First-principles data

transition-state theory on HSE06-D3(BJ)//r2SCAN+rVV10 gives the reaction O-H* + Hf(NMe2)4 → O-Hf(NMe2)3* + HNMe2 (Hf(NMe2)4 = tetrakis(dimethylamido)hafnium) at a full inhibitor layer of acetic acid (bound by AcOH + OH* → C2H3O2* + H2O; 3.4 per nm²), less one molecule per cell, on amorphous SiO2 with 4.1 OH per nm² (1.45 nm² cell, gas at 10 Pa) (remark: not checked against measurements; one patch of a glass that a learned potential made; the slab has a lower form; with estimated vibrations) a k_B T² d ln k_des/dT for the gaseous product at 250 °C of 0.70 eV and a log10(k_des/s⁻¹) of the gaseous product at 250 °C of 10.0. transition-state theory on r2SCAN+rVV10 gives the reaction [C2H5O]* + MoF6 → F* + [C2H5O]MoF5 at a full inhibitor layer of ethanol (bound by EtOH → C2H5O* + ½ H2; 6.7 per nm²) on TiN (100), bare (surface cell area 1.78 nm², p = 10 Pa) (remark: not checked against measurements; each molecule is taken to wait as the bound ion; other bonds change too; with estimated vibrations) a k_B T² d ln k_des/dT for the gaseous product at 400 °C of 1.33 eV, a log₁₀ of the Arrhenius prefactor for desorption of the gaseous reaction product, in s⁻¹, at 400 °C of 20.2 and a log10(k_des/s⁻¹) of the gaseous product at 400 °C of 10.2. transition-state theory on r2SCAN+rVV10 gives the reaction O-H* + CoCp2 → O-Co(C5H5)* + CpH (CoCp2 = bis(cyclopentadienyl)cobalt) on a-Al2O3 with a surface OH coverage of 7.2 per nm² (surface cell area 1.11 nm², p = 10 Pa) (remark: not checked against measurements; its electronic state is in doubt; one patch of a glass that a learned potential made; the slab has a lower form) a k_B T² d ln k_des/dT for the gaseous product at 250 °C of 0.79 eV, a log₁₀ of the Arrhenius prefactor for desorption of the gaseous reaction product, in s⁻¹, at 250 °C of 18.9 and a log10(k_des/s⁻¹) of the gaseous product at 250 °C of 11.3. transition-state theory on rev-vdW-DF2//r2SCAN+rVV10 gives the reaction O-H* + Si(nPr)(OMe)3 → O-Si(nPr)(OMe)2* + MeOH (Si(nPr)(OMe)3 = trimethoxy(propyl)silane) on a-HfO2 with a surface OH coverage of 6.7 per nm² (surface cell area 1.19 nm², p = 10 Pa) (remark: not checked against measurements; one patch of a glass that a learned potential made; other bonds change too) a k_B T² d ln k_des/dT for the gaseous product at 250 °C of 0.59 eV and a log10(k_des/s⁻¹) of the gaseous product at 250 °C of 11.8. transition-state theory on r2SCAN+rVV10 predicts that the reaction O-H* + HfCl4 → O-HfCl3* + HCl at a full inhibitor layer of 3-hexyne (bound by hexyne + H* → C6H11*; 2.7 per nm²), less one molecule per cell, on amorphous TiO2 with 4.1 OH per nm² (1.46 nm² cell, gas at 10 Pa) (remark: not checked against measurements; one patch of a glass that a learned potential made; the separated products may be too high; with estimated vibrations) has a k_B T² d ln k_des/dT for the gaseous product at 250 °C of 0.56 eV, a log₁₀ of the Arrhenius prefactor for desorption of the gaseous reaction product, in s⁻¹, at 250 °C of 15.8 and a log10(k_des/s⁻¹) of the gaseous product at 250 °C of 10.4. transition-state theory on r2SCAN+rVV10 gives the reaction CHO2* → H* + CO2 at a full inhibitor layer of HCOOH (bound by HCOOH → CHO2* + ½ H2; 7.4 per nm²) on bare W(110) (1.48 nm² cell) (remark: this method missed its lab check on layers' densities and losses) a k_B T² d ln k_des/dT for the gaseous product at 250 °C of 1.53 eV, a log₁₀ of the Arrhenius prefactor for desorption of the gaseous reaction product, in s⁻¹, at 250 °C of 17.1 and a log10(k_des/s⁻¹) of the gaseous product at 250 °C of 2.3. transition-state theory on rev-vdW-DF2//r2SCAN+rVV10 gives the reaction N-H* + LaCp3 → N-La(C5H5)2* + CpH (LaCp3 = tris(cyclopentadienyl)lanthanum) on amorphous Si3N4 with 4.3 NH2 and 4.3 NH per nm² (1.16 nm² cell, gas at 10 Pa) (remark: not checked against measurements; its edge-sharing tetrahedra may be unusually reactive; one patch of a glass that a learned potential made; the slab has a lower form) a k_B T² d ln k_des/dT for the gaseous product at 250 °C of 0.37 eV and a log10(k_des/s⁻¹) of the gaseous product at 250 °C of 12.9. transition-state theory on HSE06-D3(BJ)//r2SCAN+rVV10 predicts that the reaction Si-H* + HfCp(OMe)3 → Si-OMe* + HfH(C5H5)(OMe)2 (HfCp(OMe)3 = (cyclopentadienyl)trimethoxohafnium) on Si(100)-(2×1) with H-Si-Si-H surface dimers (one H per dimer atom) (surface cell area 1.18 nm², p = 10 Pa) (remark: not checked against measurements) has a k_B T² d ln k_des/dT for the gaseous product at 250 °C of 0.77 eV and a log10(k_des/s⁻¹) of the gaseous product at 250 °C of 11.8. transition-state theory on rev-vdW-DF2//r2SCAN+rVV10 predicts that the reaction O-H* + Hf(NEtMe)4 → O-Hf(NEtMe)3* + HNEtMe (Hf(NEtMe)4 = tetrakis(ethylmethylamido)hafnium) on amorphous WO3 with 4.1 OH/nm² (model of the native oxide on W) (surface cell area 1.46 nm², p = 10 Pa) (remark: not checked against measurements; an upper limit; one patch of a glass that a learned potential made) has a k_B T² d ln k_des/dT for the gaseous product at 250 °C of 0.71 eV and a log10(k_des/s⁻¹) of the gaseous product at 250 °C of 12.3. transition-state theory on optB88-vdW//r2SCAN+rVV10 predicts that the reaction C6H9* + H2O → hexyne + OH* at a full inhibitor layer of 3-hexyne (bound by hexyne → C6H9* + ½ H2; 3.2 per nm²) on pristine Ru(0001) (surface cell area 1.57 nm², p = 10 Pa) (remark: r2SCAN+rVV10 missed its lab check on layers' densities and losses) has a k_B T² d ln k_des/dT for the gaseous product at 250 °C of 2.29 eV and a log10(k_des/s⁻¹) of the gaseous product at 250 °C of -2.1. transition-state theory on rev-vdW-DF2//r2SCAN+rVV10 gives the reaction C6H11O* + H2 → C6H12O + H* at a full inhibitor layer of 3-hexyne (bound by hexyne + H* → C6H11*; 3.0 per nm²) on hydroxylated monoclinic ZrO2(-111) with 4.5 bridging OH nm⁻² (surface cell area 1.33 nm², p = 10 Pa) (remark: r2SCAN+rVV10 missed its lab check on layers' densities and losses) a k_B T² d ln k_des/dT for the gaseous product at 250 °C of 0.69 eV and a log10(k_des/s⁻¹) of the gaseous product at 250 °C of 12.7. transition-state theory on HSE06-D3(BJ)//r2SCAN+rVV10 gives the reaction Mo(MeCp)(CO)2(NO) → Mo(MeCp)(CO)(NO)* + CO (Mo(MeCp)(CO)2(NO) = dicarbonyl(methylcyclopentadienyl)(nitrosyl)molybdenum) on AlN(0001) surface terminated by NH2 on three quarters of the top Al and by NH3 on the remaining quarter (surface cell area 1.00 nm², p = 10 Pa) (remark: not checked against measurements; the polar slab has an unscreened field) a k_B T² d ln k_des/dT for the gaseous product at 250 °C of 0.12 eV and a log10(k_des/s⁻¹) of the gaseous product at 250 °C of 12.5. transition-state theory on optB88-vdW//r2SCAN+rVV10 gives the reaction O-H* + HfCp(OMe)3 → O-Hf(C5H5)(OMe)2* + MeOH (HfCp(OMe)3 = (cyclopentadienyl)trimethoxohafnium) on wz-CoO(0001) with 5.7 bridging OH nm⁻², as a model of the native oxide on cobalt (surface cell area 1.40 nm², p = 10 Pa) (remark: not checked against measurements; this method nearly closes the oxide's gap) a k_B T² d ln k_des/dT for the gaseous product at 250 °C of 0.68 eV and a log10(k_des/s⁻¹) of the gaseous product at 250 °C of 10.5. transition-state theory on HSE06-D3(BJ)//r2SCAN+rVV10 predicts that the reaction Ru(C5H5)(C5H4)* + H2 → RuH(C5H4)* + CpH on Cu2O(100) with 5.6 bridging OH per nm² (a model of copper's native oxide), carrying the product of RuCp2 → C10H9Ru* + H* (by C-H scission, and then H2O leaves to the gas, taking the surface's OH with it) (surface cell area 1.43 nm², p = 10 Pa) (remark: not checked against measurements; its electronic state is in doubt; the precursor's own reaction is doubtful) has a k_B T² d ln k_des/dT for the gaseous product at 250 °C of 1.35 eV and a log10(k_des/s⁻¹) of the gaseous product at 250 °C of 4.9. transition-state theory on rev-vdW-DF2//r2SCAN+rVV10 gives the reaction C4H9S* + H2O → BuSH + OH* at a full inhibitor layer of butanethiol (bound by BuSH → C4H9S* + ½ H2; 6.1 per nm²) on pristine Co(0001) (surface cell area 1.47 nm², p = 10 Pa) (remark: r2SCAN+rVV10 missed its lab check on layers' densities and losses) a k_B T² d ln k_des/dT for the gaseous product at 250 °C of 0.78 eV and a log10(k_des/s⁻¹) of the gaseous product at 250 °C of 11.1. transition-state theory on r2SCAN+rVV10 gives the reaction OH* + aniline → NHPh* + H2O on OH-terminated 4H-SiC(0001) (one OH per surface Si atom) (surface cell area 0.98 nm², p = 10 Pa) (remark: not checked against measurements; on the hexagonally stacked one of this polytype's two terraces; with estimated vibrations) a k_B T² d ln k_des/dT for the gaseous product at 250 °C of 0.51 eV, a log₁₀ of the Arrhenius prefactor for desorption of the gaseous reaction product, in s⁻¹, at 250 °C of 16.5 and a log10(k_des/s⁻¹) of the gaseous product at 250 °C of 11.6.